[hybrid DFT (HSE06)] BaH2Cu3V2O10 in C2/m, neutral Cu vacancy (2-fold site), 36-atom cell (remark: not the ground state; doubtful: the cells may be in different spin or electronic states, so their differences needn't come from the stated change): computed largest energy gap near the Fermi level = 1.472 eV, computed energy gap between occupied and unoccupied states = 0.545 eV, total magnetic moment per cell = 5 Bohr magnetons, maximum local spin moment = 0.891 Bohr magnetons
[DD-r2SCANH] Rb3AuBr2 in I4/mmm, No. 139, Cs-for-Rb substitution (CsRb) (next to 4 Au and 2 Br), on 1 of 15 sublattice sites: computed largest energy gap near the Fermi level = 4.887 eV, computed energy gap between occupied and unoccupied states = 4.887 eV
[DSH] Sr2MoO5 in C2/m, No. 12: computed largest energy gap near the Fermi level = 6.060 eV, computed energy gap between occupied and unoccupied states = 6.060 eV
[hybrid DFT (HSE06)] MgZrTa2O8 in P2, No. 3, neutral O-site vacancy (VO) (site 1 of 4), 24-site supercell: computed largest energy gap near the Fermi level = 2.987 eV, computed energy gap between occupied and unoccupied states = 2.087 eV
[HSE12] LaCrO4 in P21/c, N substituting for O (site 1 of 4), 1 in 16 (remark: doubtful): computed largest energy gap near the Fermi level = 3.019 eV
[hybrid DFT (HSE06)] In7P3As4 in Imm2, No. 44, neutral antisite As on the In sublattice (AsIn) (site 2 of 4), 28-site supercell: computed largest energy gap near the Fermi level = 0.406 eV, computed energy gap between occupied and unoccupied states = 0.406 eV
[hybrid DFT (HSE06)] Cs3YF6 in P-1, neutral F vacancy (site 3 of 3), 30-atom cell: computed largest energy gap near the Fermi level = 6.171 eV, computed energy gap between occupied and unoccupied states = 0.776 eV, total magnetic moment per cell = 1 Bohr magnetons
[HLE16] KZnSb in P-6m2, No. 187: computed largest energy gap near the Fermi level = 0.986 eV, computed energy gap between occupied and unoccupied states = 0.986 eV
[DFT (PBEsol)] Li2LaYTe4 in P2/m, No. 10, neutral antisite Li on the Y sublattice (LiY), 32-site supercell: computed largest energy gap near the Fermi level = 0.891 eV, computed energy gap between occupied and unoccupied states = 0.000 eV
[hybrid DFT (HSE06)] Cd2Ge2PAs3 in C2, Si substituting for As (site 1 of 2), 1 in 12: computed largest energy gap near the Fermi level = 0.331 eV, total magnetic moment per cell = 0.989 Bohr magnetons, maximum local spin moment = 0.169 Bohr magnetons
[hybrid DFT (HSE06)] ordered Ga0.8Al0.2As0.4Sb0.6 in Cm, No. 8, Sn-for-Sb substitution (SnSb) (site 3 of 3), on 1 of 9 sublattice sites: computed largest energy gap near the Fermi level = 0.587 eV, computed energy gap between occupied and unoccupied states = 0.000 eV
[hybrid DFT (HSE06)] LiCrP2O7 in P21: computed largest energy gap near the Fermi level = 4.659 eV, computed energy gap between occupied and unoccupied states = 4.659 eV, maximum local spin moment = 2.590 Bohr magnetons
[hybrid DFT (HSE06)] ordered Hg0.5Zn0.5S0.5Te0.5 in P6_3mc, No. 186, I-for-Te substitution (ITe), on 1 of 8 sublattice sites: computed largest energy gap near the Fermi level = 0.415 eV, computed energy gap between occupied and unoccupied states = 0.000 eV
[hybrid DFT (HSE06)] Ba3W2O9 in R-3m, No. 166, Sc-for-Ba substitution (ScBa) (site 2 of 2), on 1 of 6 sublattice sites: computed largest energy gap near the Fermi level = 3.233 eV, computed energy gap between occupied and unoccupied states = 0.000 eV, maximum local spin moment = 0.450 Bohr magnetons
[DSH] MoO3-II, Bi-for-Mo substitution (BiMo), with 12.5% bismuth: computed largest energy gap near the Fermi level = 3.593 eV, computed energy gap between occupied and unoccupied states = 3.593 eV, total magnetic moment per cell = 1 Bohr magnetons [lab value: undoped MoO3 (Pnma): band gap = 2.9 eV (crystalline)]
[GAM] In3GaAl3P7 in Cm, No. 8, neutral In-site vacancy (VIn) (site 3 of 3), 42-site supercell: computed largest energy gap near the Fermi level = 1.172 eV, computed energy gap between occupied and unoccupied states = 0.000 eV